PBE gives GaIn5N6 [P3m1, trigonal] (+1.5% isotropic strain within the (11-20) plane) an average volume per atom of 15.7 Å³ per atom.
PBE gives beta-LiAl ((111) plane strained biaxially by +2%, remaining dimensions unchanged) (remark: without LO-TO splitting) a maximum zone-center phonon frequency (no LO-TO splitting) of 381 cm-1.
r²SCAN predicts that MnCoPd3Ni3 [P-4m2] has a D(E) averaged from about 0.2 eV below to about 0.2 eV above E_F of 0.686 states/eV per atom, a spin polarisation near the Fermi level of -61.54 % and a maximum atom-resolved spin moment of 4.016 Bohr magnetons.
WC predicts that anatase TiO2 (starting from the C2/c structure) has a calculated E_gap of 2.05 eV. As measured, TiO2 (I41/amd) has a band gap of 3.28 eV (anatase, commercial powder, 9 m2/g).
PBEsol predicts that BaCaCr2O6 [P4/mmm, tetragonal] (without spin polarization) has an average volume per atom of 10.9 Å³ per atom.
SevenNet-0 (machine-learned potential) gives Fe2PtMn9 [P4/mmm, tetragonal] (-3% uniaxial strain parallel to [100]) an average volume per atom of 11.3 Å³ per atom.
PBE predicts that Sc3Ta3Cd2 [P-4m2, tetragonal] (+1% isotropic strain within the (100) plane) has a cell parameter along the c axis of 8.581 Å, a crystallographic density D_x of 9.190 g/cm³, an avg. NN distance r_NN of 2.986 Å, a minimum distance from Ta to its nearest neighbors of 2.930 Å, a distance from tantalum to the furthest atom in its first coordination sphere of 3.195 Å and an ε_zz (z normal to the (100) plane) of -1.064 %.
PET-MAD-S 1.6 (machine-learned potential) predicts that Nb5VN3 [Cm] (-0.75% biaxial strain in the (001) plane) has an average volume per atom of 12.9 Å³ per atom.